First-principles data

SiO2 (amorphous, 4.1 surface OH per nm²), C atom (in C2H8NSi; bonded to 3 H and N; one of 2 alike) of the adsorbed product of the step O-SiH(NMe2)2* → O-SiH2(NMe2)* + MeN=CH2 (earlier: SiH(NMe2)3 binds at O-H and loses NMe2 as HNMe2), coverage 0.69 × 10¹⁴ cm⁻² by r2SCAN on r2SCAN+rVV10 geometries (remark: one small patch, and a learned potential made the glass; the surface is metastable, as it has a lower form; the product may have lower forms) => Bader atomic charge q(C) in the electronic ground state 0.36 e, net Bader charge of the core-ionized carbon atom, core-hole charge included -0.79 e, Bader electrons gained by the adsorbate upon core-hole creation (overestimates the charge transfer) 0.07, highest minus lowest initial-state C 1s core-level shift (CLS) among like atoms 0.14 eV